DFT results

When Cu10AlZn3Ga2 (Amm2) is calculated with DFT (PBEsol), the average bond length from Al to its 12 closest atoms is 2.602 Å.